Calculated properties

* 4H-SiC(000-1), with one H on each top C atom, etch step H2O2(g) → H2O (near the surface, with no covalent bond to it) + O (on the site's neighbour Si and a further C), with the surface's Si-C parted (the first reaction of H2O2 near the C-Si back bond of (*Si)3CH), 0.98 nm² cell: HSE06-D3(BJ)//r2SCAN+rVV10 (remark: on the hexagonally stacked one of this polytype's two terraces) calculated energy gap E_g of the thin slab with its surface states prior to the reaction 3.52 eV, E_HOMO (slab, before reaction, vs. vacuum) -4.45 eV, energy of the lowest unoccupied state of the initial slab, referenced to vacuum -0.93 eV, calculated energy gap E_g of the thin slab with its surface states after reaction, before product desorption 3.47 eV
* pristine β-Ga2O3(010), etch step COF2(g) → COF (on 1 Ga and 1 O) + F (on 2 Ga), with the surface's Ga-O parted (COF2 breaking its C-F bond), cell area 1.37 nm²: r2SCAN+rVV10 (remark: the surface is metastable, as it has a lower form) calculated energy gap E_g of the thin slab with its surface states prior to the reaction 1.87 eV, calculated energy gap E_g of the thin slab with its surface states after reaction, before product desorption 1.85 eV
* α-cristobalite SiO2(101) with 4.9 single silanols per nm², reaction O-H* + GeH4 → O-GeH3* + H2 (first ligand exchange), 1.63 nm² cell: HSE06-D3(BJ)//r2SCAN+rVV10 calculated initial band gap E_g of the thin slab with its surface states 7.75 eV, pre-reaction HOMO level of the slab relative to E_vac -9.20 eV, E_LUMO of the slab vs. vacuum (before the step) -1.45 eV, calculated band gap E_g of the thin slab with surface states at the transition-state geometry 5.75 eV, calculated band gap of the thin slab after the reaction step (surface states included, any gas-phase product removed) 7.43 eV, E_HOMO (slab, vs. vacuum, after reaction, any gas product removed) -8.71 eV
* Ge(111), with one H on each top Ge atom, etch step (*Ge)Si(OH)3 + HF(g) + H2O(g) → *GeH + H2O(g) + SiF(OH)3(g) (HF breaking the last Si-Ge back bond, with H2O as the proton's relay), 1.25 nm² cell: HSE06-D3(BJ)//r2SCAN+rVV10 (remark: its k-points omit Γ, so the gap may be too wide) calculated energy gap E_g of the thin slab with its surface states prior to the reaction 1.82 eV, E_HOMO (slab, before reaction, vs. vacuum) -4.78 eV, energy of the lowest unoccupied state of the initial slab, referenced to vacuum -2.96 eV, calculated band gap E_g of the thin slab after reaction (surface states included, any gas-phase product removed) 1.82 eV, highest occupied eigenvalue of the reacted slab, referenced to the vacuum level, with no gas-phase products present -4.87 eV, lowest unoccupied energy level of the slab relative to vacuum after the reaction step and removal of any gaseous product -3.05 eV
* bare (110)-oriented GaAs substrate, etch step *GaCl + Cl2(g) → *GaCl-Cl + Cl (on 1 As), where Cl is shared with Ga (Cl2 splitting its Cl-Cl bond; once the site has reacted with 1 Cl2), cell area 1.35 nm²: r2SCAN+rVV10 (remark: its k-points omit Γ, so the gap may be too wide) calculated energy gap E_g of the thin slab with its surface states prior to the reaction 1.70 eV, calculated energy gap E_g of the thin slab with its surface states after reaction, before product desorption 1.62 eV
* α-Al2O3(0001) bearing 15.3 bridging OH per nm² (hydroxylated), reaction O-H* + TiBr4 → O-TiBr3* + HBr (first ligand exchange), cell area 1.37 nm²: HSE06-D3(BJ)//r2SCAN+rVV10 calculated initial band gap E_g of the thin slab with its surface states 5.65 eV, pre-reaction HOMO level of the slab relative to E_vac -6.32 eV, E_LUMO of the slab vs. vacuum (before the step) -0.67 eV, calculated band gap of the thin slab after the reaction step (surface states included, any gas-phase product removed) 3.50 eV, E_HOMO (slab, vs. vacuum, after reaction, any gas product removed) -7.38 eV, slab LUMO energy relative to vacuum after the reaction step (any gaseous product removed) -3.89 eV
* Si(111) with a single hydrogen atom chemisorbed on each first-layer silicon atom, etch step (*Si)2SiI2 → the surface without it + SiI2(g) (SiI2 leaving; once the site has reacted with 1 HI), cell area 1.15 nm²: r2SCAN+rVV10 (remark: its k-points omit Γ, so the gap may be too wide) calculated energy gap E_g of the thin slab with its surface states prior to the reaction 1.47 eV, calculated band gap E_g of the thin slab after reaction (surface states included, any gas-phase product removed) 0.75 eV
* hydroxylated monoclinic ZrO2(-111), with 4.5 bridging OH per nm², reaction O-Zr(NEt2)3* + H2O → O-Zr(NEt2)2(OH)* + HNEt2 (co-reactant's ligand exchange; following O-H* + Zr(NEt2)4 → O-Zr(NEt2)3* + HNEt2; the grafted Zr is bonded to two O of the surface), 1.33 nm² cell: HSE06-D3(BJ)//r2SCAN+rVV10 calculated initial band gap E_g of the thin slab with its surface states 3.96 eV, pre-reaction HOMO level of the slab relative to E_vac -5.31 eV, E_LUMO of the slab vs. vacuum (before the step) -1.35 eV, calculated band gap E_g of the thin slab with surface states at the transition-state geometry 4.09 eV
* (100)-oriented Si0.5Ge0.5 with a 2×1 surface whose dimer atoms each carry one F, etch step (*Ge)(*Si)(*SiF)GeF + HF(g) → (*Si)(*SiF)GeF2 + *GeH (HF breaking the Ge-Ge back bond), at the Ge initially bonded to F (1.75 Å), Si (2.40 Å), Si (2.47 Å) and Ge (2.43 Å), breaking its 2.43 Å bond, 1.22 nm² cell: HSE06-D3(BJ)//r2SCAN+rVV10 (remark: its k-points omit Γ, so the gap may be too wide; one random arrangement of the alloy) calculated energy gap E_g of the thin slab with its surface states prior to the reaction 1.83 eV, E_HOMO (slab, before reaction, vs. vacuum) -7.37 eV, energy of the lowest unoccupied state of the initial slab, referenced to vacuum -5.54 eV, calculated energy gap E_g of the thin slab with its surface states at the transition state 1.74 eV, calculated energy gap E_g of the thin slab with its surface states after reaction, before product desorption 1.95 eV
* hydroxylated (0001) surface of wurtzite ZnO, with bridging OH at 5.6 nm⁻², etch step *Zn + *OH + HF(g) + HF(g) → *Zn-F + HF(g) + H2O(g) (HF turning OH into H2O, with a second HF as the proton's relay), cell area 1.08 nm²: HSE06-D3(BJ)//r2SCAN+rVV10 (remark: the polar slab has an unscreened field) calculated energy gap E_g of the thin slab with its surface states prior to the reaction 2.82 eV, E_HOMO (slab, before reaction, vs. vacuum) -4.97 eV, energy of the lowest unoccupied state of the initial slab, referenced to vacuum -2.14 eV, calculated band gap E_g of the thin slab after reaction (surface states included, any gas-phase product removed) 2.87 eV, highest occupied eigenvalue of the reacted slab, referenced to the vacuum level, with no gas-phase products present -5.63 eV, lowest unoccupied energy level of the slab relative to vacuum after the reaction step and removal of any gaseous product -2.76 eV
* (0001) surface of β-Si3N4 covered with NH2 (6.0 nm⁻²) and NH (6.0 nm⁻²), reaction N-H* + Zr(MeCp)2Me(OMe) → N-Zr(MeCp)2(OMe)* + CH4 (first ligand exchange), cell area 1.50 nm²: HSE06-D3(BJ)//r2SCAN+rVV10 calculated initial band gap E_g of the thin slab with its surface states 4.14 eV, pre-reaction HOMO level of the slab relative to E_vac -4.86 eV, E_LUMO of the slab vs. vacuum (before the step) -0.73 eV, calculated band gap E_g of the thin slab with surface states at the transition-state geometry 3.80 eV, calculated band gap of the thin slab after the reaction step (surface states included, any gas-phase product removed) 4.10 eV, E_HOMO (slab, vs. vacuum, after reaction, any gas product removed) -4.87 eV
* fluorinated (111) surface of bixbyite In2O3 (10.1 F per nm²), etch step *InF3 + *O + HF(g) + H2O(g) → *InF3-F + *O-H + H2O(g) (HF splitting its H-F bond over InF3 and O, with H2O as the proton's relay), at a site with one In that starts bonded to O at 2.09, O at 2.17, O at 2.29, F at 2.11, F at 2.16 and F at 2.24 Å, 1.78 nm² cell: HSE06-D3(BJ)//r2SCAN+rVV10 (remark: one edge is a state of the slab's back; the surface has many forms, and lower ones may exist) calculated energy gap E_g of the thin slab with its surface states prior to the reaction 2.50 eV, E_HOMO (slab, before reaction, vs. vacuum) -8.45 eV, energy of the lowest unoccupied state of the initial slab, referenced to vacuum -5.96 eV, calculated energy gap E_g of the thin slab with its surface states at the transition state 2.52 eV
* clean InP(001)-2×4 with mixed dimers, reaction Sb2(g) → Sb2* (adsorption of a growth species), cell area 2.77 nm²: r2SCAN+rVV10 (remark: a bond of the slab itself opens; its k-points omit Γ, so the gap may be too wide) calculated band gap of the slab model including surface states, pre-adsorption 1.37 eV, calculated gap between the highest occupied and lowest unoccupied levels of the slab with the molecule adsorbed 1.16 eV
* otherwise H-terminated C(111) diamond surface, reaction BH2* → BH* + H* (decomposition of an adsorbed fragment; the group's H moves to a surface C atom that is two bonds from its site) at two neighbouring top atoms (C-BH2 and bare C), cell area 0.88 nm²: HSE06-D3(BJ)//r2SCAN+rVV10 (remark: its k-points omit Γ, so the gap may be too wide) calculated initial band gap E_g of the thin slab with its surface states 2.69 eV, pre-reaction HOMO level of the slab relative to E_vac -4.56 eV, E_LUMO of the slab vs. vacuum (before the step) -1.87 eV, calculated band gap E_g of the thin slab with surface states at the transition-state geometry 2.23 eV, calculated band gap E_g of the thin slab with its surface states in the product-adsorbed configuration 2.66 eV
* amorphous HfO2 with 6.7 OH per nm², reaction O-H* + Si2Cl6 → O-Si(SiCl3)Cl2* + HCl (first ligand exchange; SiCl3 = trichlorosilyl), 1.19 nm² cell: HSE06-D3(BJ)//r2SCAN+rVV10 (remark: one patch of a glass that a learned potential made; other bonds change too; the saddle covers only part of the step) calculated band gap E_g of the thin slab with surface states at the transition-state geometry 5.36 eV
* (001)-oriented In0.5Ga0.5P (2×2 surface, H-covered), reaction Zn(C2H5)2(g) + H* → ZnC2H5* + C2H6(g) (exchange with a surface group; the molecule's C atom bonds to the surface group's H atom, and the rest of the molecule stays on the surface) at a surface P atom, one H on every surface dimer, 1.28 nm² simulation cell: HSE06-D3(BJ)//r2SCAN+rVV10 (remark: its k-points omit Γ, so the gap may be too wide; one random arrangement of the alloy) calculated initial band gap E_g of the thin slab with its surface states 2.24 eV, pre-reaction HOMO level of the slab relative to E_vac -5.36 eV, E_LUMO of the slab vs. vacuum (before the step) -3.12 eV, calculated band gap E_g of the thin slab with surface states at the transition-state geometry 2.23 eV, calculated band gap of the thin slab after the reaction step (surface states included, any gas-phase product removed) 2.18 eV, E_HOMO (slab, vs. vacuum, after reaction, any gas product removed) -5.09 eV
* amorphous Si2N2O with NH2, OH and NH surface densities of 1.7, 3.4 and 3.4 nm⁻², respectively, etch step (*N)(*O)2Si(OH) + H2O(g) → (*O)2Si(OH)2 + *NH (H2O breaking the Si-N back bond, with a neighbouring group of the surface as the proton's relay), reacting Si initially has nearest neighbors O at 1.62, 1.63 and 1.63 Å and N at 1.71 Å and loses its bond to the one at 1.71 Å, 1.18 nm² cell: HSE06-D3(BJ)//r2SCAN+rVV10 (remark: one patch of a glass that a learned potential made; one site of one small amorphous model; the surface is metastable, as it has a lower form) calculated energy gap E_g of the thin slab with its surface states prior to the reaction 5.24 eV, E_HOMO (slab, before reaction, vs. vacuum) -6.43 eV, energy of the lowest unoccupied state of the initial slab, referenced to vacuum -1.19 eV
* bare (110)-oriented GaP substrate, etch step *GaCl + Cl2(g) → *GaCl-Cl + Cl (on 1 P), where Cl is shared with Ga (Cl2 splitting its Cl-Cl bond; once the site has reacted with 1 Cl2), cell area 1.25 nm²: r2SCAN+rVV10 (remark: its k-points omit Γ, so the gap may be too wide; the molecule first splits at other atoms; the saddle covers only a later part of the step) calculated energy gap E_g of the thin slab with its surface states at the transition state 1.76 eV
* (NH2 + H)/GaN(10-10) at a coverage of one NH2 on each surface Ga and one H on each surface N, reaction N-H* + TiCl4 → N-TiCl3* + HCl (first ligand exchange), cell area 0.99 nm²: HSE06-D3(BJ)//r2SCAN+rVV10 calculated initial band gap E_g of the thin slab with its surface states 3.57 eV, pre-reaction HOMO level of the slab relative to E_vac -5.72 eV, E_LUMO of the slab vs. vacuum (before the step) -2.15 eV, calculated band gap of the thin slab after the reaction step (surface states included, any gas-phase product removed) 3.59 eV, E_HOMO (slab, vs. vacuum, after reaction, any gas product removed) -7.28 eV, slab LUMO energy relative to vacuum after the reaction step (any gaseous product removed) -3.69 eV
* AlN(10-10) (clean surface), reaction SiH2Cl2(g) → SiH2Cl* + Cl* (dissociative adsorption; SiH2Cl goes to the N atom and Cl to the Al atom) at two bonded surface atoms (bare Al and bare N), cell area 1.23 nm²: HSE06-D3(BJ)//r2SCAN+rVV10 (remark: its k-points omit Γ, so the gap may be too wide) calculated initial band gap E_g of the thin slab with its surface states 4.17 eV, pre-reaction HOMO level of the slab relative to E_vac -6.33 eV, E_LUMO of the slab vs. vacuum (before the step) -2.16 eV